Computed values

When tetragonal V₅Ga₃ (I4/mcm) is calculated with r2SCAN, the mean Bader atomic volume of vanadium is 12.1 Å3 and the mean Bader atomic volume of gallium is 17.4 Å3.
We ran r2SCAN+U on monoclinic RbAgPuCl₅ (C2/c) and found that its mean Bader atomic volume of rubidium is 30.0 Å3, its mean Bader atomic volume of silver is 24.6 Å3, its mean Bader atomic volume of plutonium is 20.6 Å3 and its mean Bader atomic volume of chlorine is 35.3 Å3.
When orthorhombic HfTi₆Bi (Amm2) is calculated with r2SCAN, the mean Bader atomic volume of hafnium is 23.1 Å3, the mean Bader atomic volume of titanium is 16.3 Å3 and the mean Bader atomic volume of bismuth is 30.8 Å3.
We ran r2SCAN on La3CuAu2In3 (P-62m) and found that its mean Bader atomic volume of lanthanum is 23.0 Å3, its mean Bader atomic volume of copper is 18.6 Å3, its mean Bader atomic volume of gold is 29.5 Å3 and its mean Bader atomic volume of indium is 25.7 Å3.
When orthorhombic Mg₂TcO₄ (Imm2) is calculated with r2SCAN, the mean Bader atomic volume of magnesium is 4.9 Å3, the mean Bader atomic volume of technetium is 10.4 Å3 and the mean Bader atomic volume of oxygen is 14.0 Å3.
When monoclinic CaGeO₂(OH)₂ (Cc) is calculated with r2SCAN, the mean Bader atomic volume of calcium is 11.9 Å3, the mean Bader atomic volume of germanium is 7.9 Å3, the mean Bader atomic volume of oxygen is 15.3 Å3 and the mean Bader atomic volume of hydrogen is 1.4 Å3.
We ran r2SCAN on tetragonal RuAuAl₂ (P4/mmm) and found that its mean Bader atomic volume of ruthenium is 22.9 Å3, its mean Bader atomic volume of gold is 23.6 Å3 and its mean Bader atomic volume of aluminum is 5.5 Å3.
When monoclinic Y₄PdPt₃ (Pm) is calculated with r2SCAN, the mean Bader atomic volume of yttrium is 15.4 Å3, the mean Bader atomic volume of palladium is 26.8 Å3 and the mean Bader atomic volume of platinum is 29.5 Å3.
When monoclinic ordered Ba₂SeI₀.₅Br₀.₅ (P2/m) is calculated with r2SCAN+rVV10, the mean Bader atomic volume of barium is 30.2 Å3, the mean Bader atomic volume of selenium is 42.1 Å3, the mean Bader atomic volume of iodine is 50.0 Å3 and the mean Bader atomic volume of bromine is 41.9 Å3.
We ran r2SCAN+U on BaV2SbO8 (P-3) and found that its mean Bader atomic volume of barium is 24.8 Å3, its mean Bader atomic volume of vanadium is 7.9 Å3, its mean Bader atomic volume of antimony is 10.1 Å3 and its mean Bader atomic volume of oxygen is 16.8 Å3.
When GeAsTe (Pnna) is calculated with r2SCAN+rVV10, the mean Bader atomic volume of germanium is 19.4 Å3, the mean Bader atomic volume of arsenic is 29.1 Å3 and the mean Bader atomic volume of tellurium is 39.9 Å3.
When orthorhombic Fr(NH₃)NH₂ (Pnma) is calculated with r2SCAN, the mean Bader atomic volume of francium is 40.1 Å3, the mean Bader atomic volume of nitrogen is 19.3 Å3 and the mean Bader atomic volume of hydrogen is 4.3 Å3.